Relaxed structures from a DFT study of interstitial O at the perfect basal screw dislocation in AlN (P63mc)

They can include metastable forms and reference structures, such as a clean host or a free molecule. Learned potentials proposed many of the starting structures, and made any amorphous part.

The defect in the dipole's cell (Al288N288O), relaxed in r2SCAN:
577
Lattice="16.2484 -14.9327 1.5532 16.1962 14.9327 -1.5536 0 0 12.4276" pbc="T T T"
N 22.724 7.16 -0.601
Al 10.129 7.758 -0.627
Al 22.728 5.251 -0.483
N 11.928 7.18 -0.453
Al 11.935 10.228 -0.493
Al 11.945 5.283 -0.388
Al 15.533 7.766 -0.359
Al 20.933 7.762 -0.439
N 15.532 9.662 -0.377
N 20.937 9.663 -0.437
Al 17.326 10.252 -0.357
N 15.542 4.689 -0.264
N 20.924 4.693 -0.307
Al 17.334 5.282 -0.258
N 17.328 7.179 -0.346
N 17.32 12.149 -0.299
Al 15.526 12.737 -0.298
N 11.928 2.192 -0.151
N 22.605 2.16 -0.151
N 17.321 2.197 -0.069
Al 15.533 2.791 -0.104
Al 20.877 2.791 -0.126
N 15.556 -0.295 0.139
Al 17.343 0.298 0.122
N 20.923 -0.321 0.206
Al 11.957 0.291 0.173
N 3.772 2.196 0.17
Al 29.038 2.794 0.156
N 17.351 -2.785 0.298
Al 15.558 -2.191 0.278
Al 22.699 0.296 0.265
N 11.961 -2.796 0.372
Al 20.942 -2.211 0.378
N 10.197 -0.308 0.364
Al 10.175 -2.193 0.52
Al 7.443 2.783 0.506
Al 22.748 -4.702 0.593
N 22.73 -2.811 0.554
N 7.441 4.68 0.567
N 10.165 -5.276 0.652
Al 25.437 5.245 0.659
N 26.378 -5.274 0.875
Al 26.389 -2.267 0.909
N 26.419 -0.409 0.887
Al 9.226 5.27 0.94
N 9.214 7.17 0.913
Al 23.642 7.757 0.921
Al 6.535 -4.676 0.96
N 6.521 -2.776 0.976
N 28.183 -2.819 1.13
N 23.64 4.693 1.088
N 20.024 7.183 1.136
Al 12.835 7.768 1.11
N 12.834 9.661 1.079
Al 20.025 10.253 1.129
Al 4.729 -2.201 1.176
N 25.149 2.034 1.188
N 9.177 2.186 1.239
N 12.85 4.689 1.195
Al 20.027 5.287 1.243
N 14.63 7.179 1.196
Al 18.229 7.769 1.199
N 18.229 9.665 1.19
Al 14.628 10.251 1.172
N 14.62 12.149 1.239
Al 6.48 0.32 1.302
Al 28.134 0.276 1.281
Al 23.476 2.807 1.343
N 18.234 4.692 1.308
Al 14.642 5.282 1.271
Al 18.223 12.738 1.261
N 4.718 -0.304 1.365
N 31.772 -0.297 1.39
Al 1.114 0.297 1.436
Al 12.841 2.794 1.388
N 14.628 2.197 1.465
N 19.998 2.195 1.483
Al 18.218 2.793 1.468
N 14.636 -12.738 1.65
Al 18.241 -12.139 1.681
N 12.872 -0.301 1.742
N 18.243 -0.297 1.702
Al 14.651 0.297 1.674
Al 20.031 0.297 1.723
N 28.092 2.203 1.711
N 18.258 -10.241 1.83
Al 14.67 -9.651 1.847
N 14.659 -2.784 1.847
Al 18.251 -2.194 1.844
Al 4.683 2.801 1.764
N 12.877 -10.245 1.928
Al 20.05 -9.647 1.916
N 14.661 -7.754 1.917
Al 18.256 -7.164 1.926
N 18.256 -5.27 1.922
Al 14.662 -4.677 1.924
N 20.042 -2.791 1.937
Al 12.866 -2.196 1.896
N 23.619 -0.342 1.926
Al 9.221 0.274 1.909
N 6.436 2.173 1.925
N 20.049 -7.755 2.006
Al 12.87 -7.157 1.995
N 12.87 -5.268 2.012
Al 20.052 -4.686 1.987
N 9.236 -2.78 2.118
Al 23.643 -2.222 2.118
Al 6.507 5.264 2.108
N 9.241 -7.779 2.204
Al 23.667 -7.178 2.214
N 23.669 -5.276 2.175
Al 9.247 -4.679 2.218
Al 25.366 0.279 2.236
Al 26.397 2.917 2.162
N 26.392 4.763 2.204
Al 25.462 -4.684 2.412
N 25.442 -2.781 2.444
N 7.455 -5.27 2.49
Al 7.453 -2.189 2.516
N 10.159 4.681 2.542
N 22.723 7.194 2.515
Al 10.13 7.765 2.48
Al 22.719 5.308 2.646
Al 11.916 10.268 2.61
N 3.819 -2.784 2.729
Al 29.075 -2.192 2.708
N 7.498 -0.293 2.715
Al 11.944 5.284 2.718
N 11.925 7.18 2.653
Al 15.533 7.771 2.748
Al 20.927 7.778 2.669
N 15.532 9.666 2.727
N 20.934 9.673 2.67
Al 17.326 10.254 2.748
N 29.069 -0.291 2.829
Al 10.154 2.797 2.779
N 15.541 4.691 2.843
N 20.935 4.698 2.805
Al 17.333 5.285 2.849
N 17.327 7.182 2.761
N 17.32 12.151 2.806
Al 15.526 12.741 2.806
N 2.022 -0.297 2.964
Al 3.805 0.306 2.964
Al 30.856 0.293 2.953
N 11.928 2.191 2.955
N 17.317 2.199 3.041
N 22.674 2.191 2.995
Al 15.53 2.793 3.004
Al 20.895 2.797 3.011
N 17.338 -12.737 3.208
Al 15.553 -12.14 3.214
N 15.555 -0.293 3.246
Al 17.341 0.301 3.231
N 20.937 -0.3 3.325
Al 11.957 0.29 3.28
N 3.774 2.196 3.274
Al 29.078 2.818 3.259
N 15.569 -10.243 3.383
Al 17.36 -9.648 3.39
N 17.35 -2.782 3.405
Al 15.558 -2.19 3.384
Al 22.716 0.303 3.414
N 20.959 -10.234 3.468
Al 11.986 -9.612 3.51
N 17.356 -7.753 3.471
Al 15.564 -7.159 3.469
N 15.562 -5.266 3.477
Al 17.356 -4.677 3.467
N 11.961 -2.795 3.478
Al 20.945 -2.198 3.49
N 10.197 -0.309 3.47
N 11.964 -7.729 3.56
Al 20.959 -7.171 3.575
N 20.961 -5.273 3.556
Al 11.959 -4.686 3.573
Al 10.175 -2.194 3.625
Al 7.444 2.782 3.612
N 22.753 -7.768 3.744
Al 10.156 -7.17 3.74
Al 22.754 -4.68 3.708
N 22.739 -2.781 3.678
O 25.402 2.571 3.734
N 7.442 4.678 3.671
N 10.163 -5.27 3.755
Al 25.434 5.317 3.806
N 26.378 -5.269 3.981
Al 26.353 -2.118 4.01
N 26.324 -0.169 4.012
Al 9.225 5.27 4.045
N 9.213 7.168 4.017
Al 23.637 7.784 4.043
Al 6.534 -4.672 4.065
N 6.521 -2.773 4.08
N 28.143 -2.757 4.23
N 23.648 4.742 4.207
N 20.024 7.189 4.242
Al 12.834 7.775 4.209
N 12.832 9.672 4.17
Al 20.024 10.257 4.237
Al 4.729 -2.2 4.282
N 9.177 2.186 4.345
N 12.851 4.688 4.301
N 14.629 7.182 4.301
Al 18.228 7.772 4.306
N 18.229 9.668 4.296
Al 14.627 10.256 4.276
N 14.619 12.154 4.341
Al 6.48 0.32 4.408
Al 28.127 0.326 4.376
Al 23.635 2.858 4.427
N 18.236 4.696 4.414
Al 14.641 5.284 4.377
Al 20.027 5.295 4.354
Al 18.223 12.739 4.367
N 4.718 -0.303 4.471
N 31.772 -0.294 4.488
Al 1.115 0.298 4.539
Al 12.841 2.794 4.495
N 14.628 2.198 4.573
N 19.997 2.202 4.589
Al 18.217 2.797 4.575
N 14.648 -12.737 4.749
Al 18.244 -12.137 4.784
N 12.871 -0.3 4.849
N 18.244 -0.295 4.809
Al 14.65 0.297 4.781
Al 20.028 0.307 4.836
N 28.129 2.234 4.785
N 18.26 -10.239 4.934
Al 4.684 2.801 4.87
N 12.887 -10.224 5.029
Al 14.679 -9.638 4.953
Al 20.051 -9.645 5.02
N 14.665 -7.745 5.024
Al 18.257 -7.162 5.032
N 18.257 -5.267 5.028
Al 14.664 -4.673 5.031
N 14.66 -2.781 4.954
N 20.042 -2.786 5.043
Al 12.866 -2.195 5.003
Al 18.25 -2.192 4.952
Al 9.221 0.273 5.016
N 6.437 2.173 5.031
N 20.05 -7.753 5.111
Al 12.875 -7.143 5.104
N 12.871 -5.258 5.12
Al 20.053 -4.682 5.094
N 23.686 -0.265 5.064
N 9.236 -2.777 5.224
Al 23.662 -2.172 5.234
Al 26.425 2.932 5.157
Al 6.506 5.262 5.212
N 9.235 -7.727 5.324
Al 23.67 -7.173 5.32
N 23.677 -5.269 5.279
Al 9.248 -4.676 5.326
N 26.409 4.786 5.311
Al 25.467 -4.658 5.506
N 25.457 -2.742 5.544
N 7.45 -5.251 5.602
Al 7.453 -2.19 5.623
N 10.159 4.681 5.648
N 22.721 7.196 5.631
Al 10.129 7.764 5.58
Al 25.431 0.319 5.685
Al 11.929 10.25 5.716
N 3.819 -2.781 5.836
Al 29.073 -2.18 5.81
N 7.498 -0.293 5.822
Al 11.944 5.285 5.822
Al 22.722 5.304 5.77
N 11.926 7.182 5.755
Al 20.927 7.778 5.781
N 15.532 9.666 5.83
N 20.932 9.675 5.778
N 29.072 -0.28 5.92
Al 10.154 2.796 5.885
N 15.543 4.691 5.949
N 20.934 4.709 5.914
N 17.328 7.182 5.868
Al 15.533 7.77 5.853
Al 17.327 10.255 5.855
N 17.322 12.151 5.911
Al 15.528 12.739 5.912
N 22.671 2.205 6.041
Al 17.336 5.286 5.958
N 2.022 -0.295 6.068
Al 3.805 0.306 6.07
Al 30.864 0.295 6.053
N 11.927 2.191 6.062
N 17.321 2.201 6.149
Al 15.533 2.793 6.111
Al 20.909 2.809 6.106
N 17.346 -12.736 6.311
Al 15.566 -12.137 6.316
Al 17.341 0.302 6.338
N 15.555 -0.292 6.353
N 20.939 -0.302 6.428
Al 11.956 0.289 6.387
N 3.776 2.196 6.381
Al 29.097 2.811 6.351
N 15.574 -10.24 6.486
Al 17.364 -9.646 6.496
N 17.35 -2.782 6.511
Al 15.558 -2.189 6.492
Al 22.705 0.329 6.514
N 25.395 2.218 6.521
N 20.958 -10.235 6.573
Al 11.997 -9.599 6.621
N 17.358 -7.752 6.577
Al 15.567 -7.156 6.578
N 15.563 -5.264 6.584
Al 17.357 -4.676 6.574
N 11.963 -2.791 6.586
Al 20.95 -2.199 6.595
N 10.197 -0.308 6.578
N 11.969 -7.717 6.667
Al 20.96 -7.172 6.68
N 20.963 -5.274 6.66
Al 11.963 -4.681 6.684
Al 10.175 -2.193 6.733
Al 7.442 2.782 6.719
N 22.752 -7.772 6.845
Al 22.756 -4.68 6.807
N 22.744 -2.779 6.771
N 7.441 4.678 6.778
Al 10.163 -7.152 6.857
N 10.166 -5.257 6.868
Al 25.445 5.318 6.902
N 26.381 -5.268 7.078
Al 26.387 -2.192 7.147
N 9.215 7.167 7.121
Al 6.531 -4.666 7.177
N 6.52 -2.768 7.191
N 26.415 -0.305 7.213
Al 9.226 5.268 7.15
Al 23.638 7.781 7.155
N 28.177 -2.788 7.341
N 23.679 4.692 7.304
Al 12.837 7.764 7.315
N 12.839 9.657 7.278
Al 20.025 10.254 7.347
Al 4.728 -2.199 7.391
N 12.85 4.688 7.406
N 14.632 7.178 7.407
N 20.024 7.186 7.352
Al 18.229 7.771 7.415
N 18.229 9.667 7.404
Al 14.633 10.248 7.383
N 14.634 12.143 7.45
Al 6.479 0.32 7.516
Al 28.177 0.29 7.504
N 9.177 2.186 7.452
Al 23.701 2.776 7.493
N 18.239 4.694 7.522
Al 14.642 5.282 7.483
Al 20.032 5.291 7.467
Al 18.223 12.738 7.476
N 4.715 -0.302 7.58
N 31.776 -0.296 7.592
Al 1.118 0.297 7.645
Al 12.84 2.794 7.6
N 14.626 2.198 7.677
N 20.015 2.2 7.69
Al 18.229 2.795 7.682
N 14.668 -12.737 7.845
Al 18.247 -12.138 7.89
N 18.245 -0.296 7.913
Al 14.65 0.297 7.888
Al 20.029 0.305 7.94
N 28.183 2.194 7.865
N 18.261 -10.24 8.041
N 12.871 -0.299 7.957
Al 4.681 2.799 7.979
Al 26.422 2.823 8.046
N 12.898 -10.23 8.13
Al 14.685 -9.64 8.06
Al 20.052 -9.647 8.127
N 14.668 -7.746 8.131
Al 18.257 -7.164 8.139
N 18.256 -5.27 8.134
Al 14.664 -4.675 8.139
N 14.66 -2.782 8.061
N 20.04 -2.793 8.143
Al 12.866 -2.194 8.112
Al 18.251 -2.194 8.057
N 23.705 -0.291 8.145
Al 9.22 0.273 8.123
N 6.435 2.174 8.139
N 20.05 -7.755 8.215
Al 12.876 -7.147 8.216
N 12.872 -5.261 8.231
Al 20.052 -4.688 8.198
N 9.235 -2.775 8.334
Al 23.668 -2.196 8.331
Al 6.505 5.259 8.32
N 9.236 -7.727 8.433
Al 23.666 -7.186 8.422
N 23.67 -5.289 8.379
Al 9.247 -4.674 8.438
N 26.411 4.701 8.367
Al 25.46 -4.697 8.612
N 7.45 -5.252 8.711
N 25.449 -2.803 8.65
Al 7.452 -2.188 8.732
N 22.729 7.161 8.733
Al 10.131 7.753 8.689
Al 25.462 0.292 8.77
N 10.158 4.682 8.755
Al 11.936 10.228 8.826
N 3.819 -2.783 8.945
Al 29.09 -2.204 8.924
N 7.497 -0.292 8.93
Al 22.747 5.249 8.874
Al 11.945 5.281 8.93
N 11.929 7.177 8.864
Al 20.937 7.764 8.888
N 15.534 9.661 8.94
N 20.937 9.665 8.885
N 29.105 -0.308 9.042
Al 10.153 2.797 8.992
N 20.944 4.693 9.022
N 17.328 7.179 8.975
Al 15.534 7.766 8.961
Al 17.328 10.252 8.963
N 17.323 12.148 9.021
Al 15.53 12.736 9.023
N 15.541 4.689 9.055
Al 17.334 5.283 9.062
N 2.02 -0.296 9.178
Al 3.803 0.306 9.179
Al 30.88 0.291 9.165
N 11.927 2.192 9.169
N 17.317 2.196 9.248
N 22.703 2.168 9.168
Al 15.531 2.791 9.214
Al 20.942 2.789 9.216
N 17.352 -12.738 9.418
Al 15.572 -12.14 9.422
Al 17.341 0.299 9.443
Al 29.104 2.793 9.442
N 15.554 -0.295 9.459
N 20.935 -0.317 9.525
Al 11.956 0.291 9.494
N 3.772 2.196 9.491
N 25.451 2.16 9.465
N 15.576 -10.242 9.594
Al 17.365 -9.648 9.605
N 17.35 -2.785 9.617
Al 15.558 -2.191 9.599
Al 22.708 0.298 9.595
N 20.956 -10.236 9.681
Al 11.989 -9.632 9.718
N 17.358 -7.754 9.684
Al 15.567 -7.16 9.686
N 15.563 -5.267 9.692
Al 17.357 -4.679 9.681
N 11.962 -2.794 9.694
Al 20.946 -2.212 9.696
N 10.197 -0.307 9.686
N 11.965 -7.74 9.773
Al 20.956 -7.179 9.787
N 20.956 -5.285 9.766
Al 11.962 -4.684 9.793
Al 10.175 -2.192 9.841
Al 7.442 2.782 9.827
Al 22.749 -4.702 9.905
N 22.733 -2.811 9.859
N 7.441 4.679 9.887
N 22.751 -7.776 9.953
Al 10.164 -7.162 9.965
N 10.166 -5.265 9.977
Al 25.448 5.256 9.986
N 26.383 -5.282 10.189
Al 26.394 -2.257 10.229
N 9.214 7.167 10.232
Al 6.533 -4.669 10.286
N 6.52 -2.77 10.299
N 26.441 -0.387 10.26
Al 9.226 5.267 10.26
Al 23.645 7.758 10.251
N 28.189 -2.816 10.45
N 23.693 4.638 10.418
Al 12.839 7.758 10.426
N 12.841 9.648 10.391
Al 4.728 -2.2 10.499
N 12.85 4.689 10.515
N 14.634 7.175 10.516
N 20.022 7.181 10.455
Al 18.229 7.768 10.52
N 18.229 9.664 10.512
Al 14.633 10.245 10.492
Al 20.026 10.25 10.452
Al 6.479 0.32 10.624
Al 28.183 0.259 10.606
N 9.177 2.187 10.56
N 18.233 4.691 10.626
Al 14.643 5.279 10.591
Al 20.026 5.284 10.562
N 14.631 12.14 10.559
Al 18.224 12.736 10.584
N 4.715 -0.303 10.687
N 31.776 -0.298 10.711
Al 23.776 2.673 10.678
Al 12.841 2.794 10.709
Al 1.116 0.297 10.758
N 14.628 2.198 10.785
N 19.991 2.187 10.779
Al 18.217 2.792 10.779
N 14.68 -12.742 10.951
Al 18.241 -12.14 11.002
N 18.241 -0.301 11.019
Al 14.651 0.297 10.995
Al 20.028 0.294 11.039
N 28.218 2.161 10.962
Al 26.472 2.768 11.006
N 12.872 -0.3 11.064
Al 4.681 2.8 11.086
N 12.892 -10.245 11.236
N 18.258 -10.242 11.151
Al 14.678 -9.648 11.167
Al 20.049 -9.65 11.236
N 14.665 -7.753 11.238
Al 18.256 -7.166 11.247
N 18.255 -5.272 11.242
Al 14.662 -4.68 11.246
N 14.659 -2.785 11.168
Al 12.867 -2.195 11.218
Al 18.251 -2.198 11.163
N 23.648 -0.362 11.228
Al 9.22 0.275 11.23
N 6.435 2.173 11.247
N 20.048 -7.758 11.325
Al 12.871 -7.163 11.322
N 12.87 -5.272 11.337
Al 20.051 -4.692 11.305
N 20.04 -2.798 11.25
N 9.235 -2.778 11.441
Al 23.638 -2.245 11.426
Al 6.505 5.261 11.43
N 9.245 -7.772 11.532
Al 23.664 -7.189 11.53
N 23.665 -5.29 11.488
Al 9.247 -4.678 11.543
N 26.406 4.632 11.474
Al 25.458 -4.707 11.721
Al 25.437 0.106 11.737
N 7.455 -5.268 11.813
N 25.44 -2.812 11.75
Al 7.453 -2.188 11.839
N 10.159 4.683 11.864
Al 29.086 -2.21 12.036
N 7.497 -0.293 12.037
N 3.819 -2.786 12.052
N 25.297 1.931 12.113
Al 10.154 2.798 12.1
N 29.092 -0.312 12.164
N 2.022 -0.298 12.288
Al 3.804 0.305 12.287
Al 30.864 0.293 12.28
N 17.34 -12.738 12.532
Al 15.552 -12.145 12.541
N 15.568 -10.247 12.705
Al 17.359 -9.651 12.713
N 20.957 -10.235 12.789
Al 11.979 -9.652 12.827
N 17.356 -7.756 12.792
Al 15.564 -7.163 12.793
N 15.563 -5.269 12.799
Al 17.356 -4.68 12.788
N 11.959 -7.757 12.882
Al 20.956 -7.178 12.896
N 20.955 -5.283 12.876
Al 11.96 -4.687 12.896
N 22.752 -7.772 13.064
Al 10.16 -7.175 13.064
